First-principles data

DFT-HSE06 run on 4H-CSi, (S(C) + S(C)) complex, 4H polytype, charge +1, spin 1/2, on the hexagonal site of C and the quasi-cubic site of C, about Cs symmetry, nucleus: Si with 4 C at 1.88 to 1.89 Å, 2.73 Å from the atom with the most spin, mean of 2 alike (remark: the isotropic part lacks core polarization) finished: ²⁹Si principal hyperfine coupling constant (smallest in magnitude) = -20.4 MHz, intermediate-magnitude principal value of the ²⁹Si hyperfine tensor = -20.7 MHz, ²⁹Si A-tensor eigenvalue of greatest magnitude = -24.7 MHz
DFT-HSE06 run on diamond cubic Si, (Ni(i) + Zn(Si)) complex, charge -1, spin 1/2, about Cs symmetry, nucleus: Si with 4 Si at 2.36 Å, 8.01 Å from the atom with the most spin, mean of 2 alike (remark: the isotropic part lacks core polarization) finished: ²⁹Si principal hyperfine coupling constant (smallest in magnitude) = -6.60 MHz, intermediate-magnitude principal value of the ²⁹Si hyperfine tensor = -6.72 MHz, ²⁹Si A-tensor eigenvalue of greatest magnitude = -10.6 MHz